Task: estimate the r2SCAN result for an O atom (bonded to 1 In, 1 Ga and 1 Zn; 3.73 Å from the defect) at interstitial H (charge +1; as a hydroxyl; nearest metals Zn at 2.3 Å, Ga at 2.5 Å, In at 2.6 Å, Zn at 2.8 Å and In at 2.9 Å) in low-density amorphous InGaZnO₄ (5.53 g/cm³) (remark: such values missed their lab check; a learned potential made the glass).
Answer: ¹⁷O QCC (C_Q) 5.28 MHz and electric-field-gradient (EFG) asymmetry η 0.77